Simulation summary

[LAK on r2SCAN geometries] InGaZnO₄:Ta (R3m, 11.1% substitution on the Ga site, [Ta] = 1.4×10²¹ cm⁻³), Ga and Zn ordered into separate layers, periodic impurities in the neutral charge state, lattice vectors from r2SCAN before doping, SOC off (remark: not checked against measurements): impurity potential seen by electrons 1.51 eV from EC at a crystal momentum transfer of 0.73 Å⁻¹ (rms matrix element × V_cell) = 53 eV Å³
[TASK on r2SCAN geometries] P-4m2 Si₃Ge with 7.5×10²⁰ Te atoms/cm³ occupying 6.25% of the Ge positions, ordered alloy phase, periodic dopants in the neutral charge state, undoped r2SCAN lattice vectors, spin-orbit effects omitted (remark: not checked against measurements): impurity potential seen by electrons 0.21 eV from EC at a crystal momentum transfer of 0.57 Å⁻¹ (rms matrix element × V_cell) = 67 eV Å³
[r²SCAN] ZnO (P63mc) with Zr on 2.08% of the Zn sites (8.8×10²⁰ cm⁻³), periodic array of neutral dopants, at the undoped r2SCAN lattice, no spin-orbit coupling (remark: not checked against measurements): impurity potential seen by electrons 1.05 eV from EC at a crystal momentum transfer of 0.60 Å⁻¹ (rms matrix element × V_cell) = 19 eV Å³
[HSE06 on r2SCAN geometries] InP (F-43m) with S on 3.7% of the P sites (7.3×10²⁰ cm⁻³), periodic array of neutral dopants, at the undoped r2SCAN+rVV10 lattice, no spin-orbit coupling (remark: not checked against measurements): impurity potential seen by electrons 0.83 eV from EC at a crystal momentum transfer of 0.62 Å⁻¹ (rms matrix element × V_cell) = 150 eV Å³
[TASK on r2SCAN geometries] 3C-SiC (F-43m) with Bi on 0.926% of the C sites (4.5×10²⁰ cm⁻³), periodic array of neutral dopants, at the undoped r2SCAN lattice, no spin-orbit coupling (remark: not checked against measurements): impurity potential seen by electrons 0.00 eV from EC at a crystal momentum transfer of 1.44 Å⁻¹ (rms matrix element × V_cell) = 220 eV Å³
[r²SCAN] SiGe (F-43m) with Sb on 3.7% of the Si sites (8.7×10²⁰ cm⁻³), ordered alloy, periodic array of neutral dopants, at the undoped r2SCAN lattice, no spin-orbit coupling (remark: not checked against measurements): impurity potential seen by electrons 0.12 eV from EC at a crystal momentum transfer of 1.07 Å⁻¹ (rms matrix element × V_cell) = 28 eV Å³
[r²SCAN] SiC (polytype 4H, P63mc) with 3.8×10²⁰ cm⁻³ of Sn impurities at 0.781% occupancy of the C sublattice, charge-neutral periodic doping, hexagonal site bonded to 4 silicon atoms, cell fixed to the undoped r2SCAN lattice, dopant site symmetry 3m, no spin-orbit interaction (remark: not checked against measurements; another form is close in energy, and other methods may prefer it): impurity potential seen by electrons 0.00 eV from EC at a crystal momentum transfer of 1.18 Å⁻¹ (rms matrix element × V_cell) = 99 eV Å³
[r²SCAN] InGaZnO₄:Ta (R3m, 11.1% substitution on the In site, [Ta] = 1.4×10²¹ cm⁻³), Ga and Zn ordered into separate layers, periodic impurities in the neutral charge state, lattice vectors from r2SCAN before doping, SOC off (remark: not checked against measurements; its carriers are neither clearly free nor bound): impurity potential seen by electrons 1.51 eV from EC at a crystal momentum transfer of 0.73 Å⁻¹ (rms matrix element × V_cell) = 29 eV Å³
[LAK on r2SCAN geometries] β-Ga2O3 (C2/m) with B on 8.33% of the Ga sites (3.2×10²¹ cm⁻³), periodic array of neutral dopants, site beside 4 O, at the undoped r2SCAN lattice, no spin-orbit coupling (remark: not checked against measurements): impurity potential seen by electrons 1.74 eV from EC at a crystal momentum transfer of 0.87 Å⁻¹ (rms matrix element × V_cell) = 57 eV Å³
[TASK on r2SCAN geometries] 4H-SiC (P63mc) doped with arsenic to 3.0×10²¹ cm⁻³ (6.25% of the silicon sites), periodic neutral impurity centers of 3m symmetry, pseudo-cubic site with a first shell of 4 C, pristine r2SCAN lattice vectors, non-SOC calculation (remark: not checked against measurements; another form is close in energy, and other methods may prefer it): impurity potential seen by electrons 0.00 eV from EC at a crystal momentum transfer of 1.18 Å⁻¹ (rms matrix element × V_cell) = 20 eV Å³
[r²SCAN] heavily niobium-doped SnO₂ (P42/mnm) with 3.12% tin-site substitution (8.6×10²⁰ cm⁻³), neutral dopants in a periodic supercell, undoped r2SCAN lattice parameters, without SOC (remark: not checked against measurements; its carriers are neither clearly free nor bound): impurity potential seen by electrons 1.28 eV from EC at a crystal momentum transfer of 0.66 Å⁻¹ (rms matrix element × V_cell) = 68 eV Å³
[TASK on r2SCAN geometries] In-site-doped InGaZnO₄ (R3m, Ge/(Ge + In) = 6.25 at.%, N_Ge = 7.7×10²⁰ cm⁻³), Ga and Zn ordered into separate layers, periodic impurities in the neutral charge state, lattice vectors from r2SCAN before doping, SOC off (remark: not checked against measurements): impurity potential seen by electrons 1.09 eV from EC at a crystal momentum transfer of 0.60 Å⁻¹ (rms matrix element × V_cell) = 49 eV Å³